interstitial In near the interface of amorphous Al2O3 on amorphous InGa3Zn2O8, 2.8 Å into the amorphous InGa3Zn2O8 from interface 1, bonded to 6 O at charge +3, bonded to 1 Ga + 3 O at charge +1 by HSE (remark: one site in one model) => integrated spin density in charge state +2 1 Bohr magnetons, nearest-neighbour distance of the In atom (In–O), q = +2 2.170 Å, IAO-based partial atomic charge on In at total charge +2 0.93 e, max. Hirshfeld spin per atom (In, q = +2) 0.32 Bohr magnetons
α-AlF3(01-12) at its sixfold site, reaction Al* + F* + Al(CH3)3(g) → Al(CH3)* + AlF(CH3)2(g) at a top Al atom (originally bonded to 6 F), 1.92 nm² cell by HSE06-D3(BJ)//r²SCAN+rVV10 (remark: not checked against measurements) => reaction energy of ligand uptake -0.04 eV
amorphous InGaZnO₄ generated with a cooling rate of 270 K/ps, O atom (neighbours In at 2.03 Å (which has 5 O), In at 2.04 Å (5 O), In at 2.36 Å (6 O); 3.99 Å from the defect) at an O vacancy (charge 0; the missing O was bonded to 1 In, 1 Ga and 2 Zn; nearest metals In at 1.6 Å, Zn at 1.8 Å, Ga at 2.3 Å, Zn at 2.8 Å and Ga at 3.4 Å), convolved with a 1 eV broadening function, energies calibrated on the observed peak of ZnO by LAK with a full core hole on r²SCAN geometries (remark: not checked against measurements; a learned potential made the glass) => X-ray absorption cross-section σ at O K-edge peak 1 of 3 0.89 Mb, O K-edge XAS intensity at the top of peak 2 of 3 (as a cross section) 0.85 Mb, maximum cross-section of the 3rd of 3 peaks in the O K-edge absorption spectrum 0.47 Mb
rearranged form of bare β-Ga2O3(010), then modified (O replaced by 2 Cl: 0.7 per nm²), recoil ejection of GaCl from the surface, single trajectory, E_recoil = 10.31 eV, GaCl with its bridging ligands kicked collectively along the outward normal, 3 Ga–O + 1 Cl–Ga bonds to the surface, Ga depth 0.93 Å below the top atom, cell area 1.37 nm², 0 K, leaving fragment = kicked atoms + ligands still attached − any lost by r²SCAN molecular dynamics => height of the departing fragment above its starting position at 13.49 fs 0.57 Å, height of the departing fragment above its starting position at 26.52 fs 1.05 Å, height of the departing fragment above its starting position at 42.05 fs 1.52 Å, height of the departing fragment above its starting position at 62.44 fs 2.03 Å, height of the departing fragment above its starting position at 85.98 fs 2.53 Å, height of the departing fragment above its starting position at 112.21 fs 3.02 Å
Si diffusion along the Σ3 (112)[1-10] symmetric tilt grain boundary in bcc Mo by RPBE (remark: the same calculation in r2SCAN missed its lab check) => E(substitutional Si) − E(most stable Si state there) 0.00 eV, energy of the Si–vacancy complex on Mo sites above the most stable Si configuration there 2.29 eV, ΔE of the Si interstitial or interstitialcy vs. the most stable Si configuration there 3.34 eV
Sn(NMe2)4 adsorbed on bare GaAs(110), not dissociated, surface concentration 0.74E14 cm-2 by r²SCAN+rVV10 (remark: partly dissociated, with a bond stretched by over 18%) => surface deformation energy 1.35 eV, adsorbate distortion energy 2.40 eV, interaction energy between the deformed adsorbate and the deformed surface -6.01 eV, E_ads,nl (nonlocal dispersion part of the adsorption energy) -0.89 eV
InAlP₂:Ge (P-4m2, 12.5% of Al sites, [Ge] = 1.4×10²¹ cm⁻³), non-SOC calculation, ordered alloy host at its undoped r2SCAN lattice constants, periodic neutral impurity array by HSE06 on r²SCAN geometries (remark: not checked against measurements) => shift of the valence band maximum on doping, referenced to the host atomic cores -0.028 eV, Bloch spectral weight of the VB edge 99 %, Ge character of the VBM 0.8 %, valence-band-edge spin splitting ΔEv (minority − majority) 0.034 eV, ΔE_CBM (doped minus undoped, host cores aligned) -0.037 eV, CBM spectral weight 99 %
amorphous In-Ga oxide (In:Ga = 1:1), In atom (bonded to 5 O; to 6 O without the defect; 1.89 Å from the defect) at an O vacancy (charge 0; the missing O was bonded to 2 In and 2 Ga; nearest metals Ga at 1.3 Å, In at 1.9 Å, In at 2.2 Å, Ga at 2.6 Å and Ga at 3.6 Å) by r²SCAN (remark: not checked against measurements; a learned potential made the glass; with the core hole its sign may differ) => initial-state ΔBE(In 1s) vs. the In mean in the defect-free film -0.28 eV, ΔEB(In 1s, initial state) with respect to the same site in the defect-free cell 0.26 eV
CHOH adsorbed on the (111) face of iridium with an existing adlayer of 3.1 acac/nm², 1.61 nm² cell, acac: acetylacetonate by r²SCAN+rVV10//rev-vdW-DF2 (remark: the same calculation in rev-vdW-DF2 missed its lab check on clean surfaces; the layer rearranges into a lower form than its reference; the layer has a lower arrangement that the search missed; the search may have missed a lower arrangement of the layer; the clean surface's cell may differ in width) => change in adsorption energy relative to the clean surface (positive = weaker binding) 0.98 eV
amorphous indium gallium zinc oxide with an atomic ratio of In:Ga:Zn = 1:4:1, In atom (bonded to 6 O; 3.66 Å from the defect) at an O vacancy holding one H (charge -1; as H on metal; the missing O was bonded to 2 Ga and 1 Zn; nearest metals Ga at 1.5 Å, Ga at 1.5 Å, Zn at 2.1 Å, Zn at 3.5 Å and Zn at 3.6 Å) by r²SCAN (remark: not checked against measurements; a learned potential made the glass; metals trap two of the electrons, and in HSE06 such forms are almost never as stable as charge +1; without the cell's charged background, about 0.2 eV higher per unit of positive charge; with the core hole its sign may differ) => initial-state ΔBE(In 1s) vs. the In mean in the defect-free film -0.37 eV, ΔEB(In 1s, initial state) with respect to the same site in the defect-free cell -0.05 eV
(2×1)-reconstructed Si(100) surface with each dimer atom capped by one F, C atom (bonded to 3 H and N; C-N 1.47 Å; one of 2 alike) of intact adsorbed Sn(NMe2)4, surface coverage 0.85 nm⁻² by r²SCAN+rVV10 (remark: at best metastable, as a reacted form is lower) => shortest C-H bond distance 1.09 Å, maximum C–H bond length 1.10 Å, vertical distance above the highest heavy atom of the adsorbate-free surface 0.3 Å
Ti(0001) clean surface, reaction N2H4 → NHNH2* + H* (dissociative adsorption), 1.19 nm² surface cell by rev-vdW-DF2//r²SCAN+rVV10 (remark: not checked against measurements; its electronic state is in doubt; r2SCAN+rVV10's magnetism here may be an artefact) => reaction energy with the separated reactants as the zero of energy, to the product -3.81 eV
one Al adatom on the W(110) surface biaxially compressed by 1.5% by transition-state theory on PBEsol with r²SCAN+rVV10's prefactor (remark: not checked against measurements) => adatom hop rate per path along the easy diffusion direction at 25 °C 4200 s⁻¹, adatom hop rate per path along the easy diffusion direction at 100 °C 280000 s⁻¹, adatom hop rate per path along the easy diffusion direction at 250 °C 3.4e+07 s⁻¹, adatom hop rate per path along the easy diffusion direction at 400 °C 4.8e+08 s⁻¹
GeO₂ glass, reaction Ge-O + HBr → Ge-Br + H-O of one molecule with one Ge-O bond, search over bonds of this kind, lowest result by r²SCAN+rVV10 (remark: this method missed its lab check on reaction energies; a learned potential made the glass; the attacked bond doesn't fully break) => reaction energy ΔE referenced to the isolated molecule and the bare glass, negative if favorable -1.12 eV
VOCl₃ + SiH(CH₃)₃ → VH(O)Cl₂ + SiCl(CH₃)₃ (gas-phase ligand exchange) by transition-state theory with Eckart tunneling on ωB97M-V//ωB97X-D3(BJ) (remark: not checked against measurements) => log10 P_rxn (per collision, T = 100 °C, high-pressure limit) -15.5, log10 P_rxn (per collision, T = 200 °C, high-pressure limit) -13.4, log10 P_rxn (per collision, T = 300 °C, high-pressure limit) -12.0, log10 P_rxn (per collision, T = 400 °C, high-pressure limit) -11.1
Ge(100)-(2×1) with every dimer capped by one OH and one H, the OH groups aligned on one side of the row, surface Ge atom (bonded to 2 O and 3 Ge; 1.6 Å below the adsorbate-free surface's top heavy atom) beside reacted InMe3 (split into C2H6In (on O) and CH3 (on Ge)), surface coverage 0.78 nm⁻² by r²SCAN ΔSCF on r²SCAN+rVV10 geometries (remark: its lab check passed, but had no case like this; a 3p hole stands in for the 3d one; other products may be lower) => BE(Ge 3d5/2) relative to E_vac of the surface prior to adsorption (single-line experimental calibration) 34.61 eV, Ge 3d5/2 relative binding energy (substrate line set to zero) 0.77 eV, Ge 3d5/2 BE shift from the substrate line (initial-state part only) 0.51 eV, ΔBE_final(Ge 3d5/2) vs. substrate peak 0.26 eV